1. Ir4 Ni1 Y5 [P4/mmm], (101) surface plane, 9.8 Å film: r2SCAN meta-GGA electron work function 3.60 eV
2. Au3 Sb2 Sn1 [I4/mmm], (100) surface plane, 4.0 Å film: r2SCAN meta-GGA electron work function 4.55 eV
3. Ag3 Cu2 [P4/nmm], (101) surface plane, 8.4 Å film: r2SCAN meta-GGA electron work function 4.23 eV
4. In4 La3 Mg2 [C2/m], (110) surface plane, 9.0 Å film: DFT-LDA electron work function 3.45 eV
5. Al1 La6 Sb2 [P-62m], (10-10) surface plane, 14.7 Å film: rMS-RPBEl electron work function 2.53 eV
6. bct Sn [I4/mmm], (001) surface plane, 21.9 Å film: DFT (PBEsol) electron work function 4.05 eV [experimental value: Sn (white tin, I41/amd): work function = 4.4 eV]
7. Cu1 Fe2 Hf3 [P4/mmm], (110) surface plane, 8.7 Å film: r2SCAN+rVV10 electron work function 4.29 eV
8. Hf5 N4 [I4/m], (100) surface plane, 7.1 Å film: BEEF-vdW electron work function 3.06 eV
9. Hf1 Se6 Ti2 [P-31m], atomically thin sheet, 2 layers: rVV10 electron work function 5.43 eV
10. Mo1 Si6 Ta1 W1 [I4mm], (110) surface plane, 6.8 Å film: rev-vdW-DF2 electron work function 4.55 eV
11. MgNbZn2 [P4/mmm], (110) surface, 4.1 Å film: DFT-LDA electron work function 3.82 eV
12. Ba1 Ni1 Sb1 [P2₁3], (001) surface plane, 10.2 Å film: HSE06 hybrid DFT electron work function 3.15 eV
13. Pu2Pd2In [P4/mbm], (101) surface, 3.5 Å film: DFT (PBEsol) (remark: not the ground state) electron work function 3.05 eV
14. Re1 S4 Zr1, neutral antisite Re on the Zr sublattice (ReZr) in a sheet, 36-atom cell: mBEEF electron work function 5.93 eV
15. Co1 Pd2 [C2/m], (100) surface plane, 9.7 Å film: DFT (PBEsol) electron work function 4.82 eV
16. Ru2Co2NiAl5, (11-20) film, about 8 Å thick (on the ordered crystal's own axes), with Ga for the outermost Al: DFT (PBEsol) electron work function 4.87 eV
17. LiAs [P21/c], (010) surface, 10.5 Å film: DFT (PBEsol) electron work function 4.26 eV
18. YRhGe [Pnma], (110) surface, 9.1 Å film: r2SCAN meta-GGA electron work function 3.60 eV
19. In2 Te1 [C2/m], (001) surface plane, 12.6 Å film: r2SCAN meta-GGA (remark: doubtful) electron work function 4.28 eV
20. Au2 Ga1 Zr1 [Fm-3m], (110) surface plane, 9.3 Å film: HISS electron work function 4.77 eV
21. Al2 Gd1 Si2 [P-3m1], (11-20) surface plane, 8.3 Å film: HSE06 hybrid DFT electron work function 4.04 eV
22. Ge2 Ta1 [P6₂22], (0001) surface plane, 9.0 Å film: DFT (PBEsol) electron work function 4.41 eV
23. B1 Cr1 W1 [Immm], (100) surface plane, 7.6 Å film: DFT (PBEsol) electron work function 4.63 eV
24. S2 V3 [I4/mmm], atomically thin sheet, 2 layers: MS-B86bl electron work function 4.14 eV